Simulation summary

crystal & space group & method & total magnetic moment per atom [μB/atom] \\
\hline
Au1 Cu1 I2 & I$\bar{4}$2d, No. 122 & r²SCAN+D3 & 0.00 \\
Ga1 Mo1 Nb1 O7 & R3, No. 146 & r2SCAN & 0.00 \\
Fe2 Pt1 & I4/mmm, No. 139 & r2SCAN & 2.14 \\
ordered K$_{0.5}$Na$_{0.5}$Cl & I4$_{1}$/amd, No. 141 & r²SCAN+rVV10 & 0.00 \\
I10 Ni1 Sr6 & P$\bar{1}$, No. 2 & r2SCAN & 0.00 \\
half-Heusler MgPtSb & F$\bar{4}$3m, No. 216 & r2SCAN & 0.00 \\
Al4 Co8 Fe3 Ti1 & R$\bar{3}$m, No. 166 & r2SCAN & 1.00 \\
Ga1 Nb7 Zr2 & P4/mmm, No. 123 & PBE & 0.00 \\
B1 Ir1 Pt6 Rh2 & R3m, No. 160 & r2SCAN & 0.00 \\
Ba5 Ga5 Sn1 & P$\bar{6}$m2, No. 187 & r2SCAN & 0.00 \\
Cr1 Cs2 Se2 & Ibam, No. 72 & PBE & 0.00 \\
Cr2 O6 Sb1 & P4$_{2}$/mnm, No. 136 & PBE+U & 0.56 \\
K2Ga3 & I4/mmm & r2SCAN & 0.00 \\
Ce1 S7 Sr3 & Imm2, No. 44 & r²SCAN+rVV10 & 0.00 \\
Na2CaZn3As4 & Imm2 & r²SCAN+rVV10 & 0.00 \\
F6 K1 Mn2 & Cm, No. 8 & r²SCAN+U & 1.00 \\